a single W adatom on Ru(0001) with Pd in a quarter of its top layer; r2SCAN+rVV10 (remark: this method missed its lab check on metal adatoms; the added element's arrangement is assumed); adatom binding energy relative to the free atom (negative = bound): -6.939 eV
single Co adatom on Cu(111) with 0.25 ML Ru substituted into the top layer; RPBE (remark: the same calculation in r2SCAN+rVV10 missed its lab check on metal adatoms; the slab's magnetism may be an artefact; the added element's arrangement is assumed); adatom binding energy relative to the free atom (negative = bound): -3.049 eV
a single Sn adatom on Zn(0001); DFT-PBEsol (remark: the same calculation in r2SCAN+rVV10 missed its lab check on metal adatoms); adatom binding energy relative to the free atom (negative = bound): -2.774 eV
a single W adatom on Al(111) under 3% of biaxial tension; RPBE (remark: the same calculation in r2SCAN+rVV10 missed its lab check on metal adatoms; functionals disagree on its spin); adatom binding energy relative to the free atom (negative = bound): -4.256 eV
single Ni atom adsorbed on the Ir(111) surface at a biaxial tensile strain of 1.5%; DFT-PBEsol (remark: the same calculation in r2SCAN+rVV10 missed its lab check on metal adatoms; functionals disagree on its spin); adatom binding energy relative to the free atom (negative = bound): -4.709 eV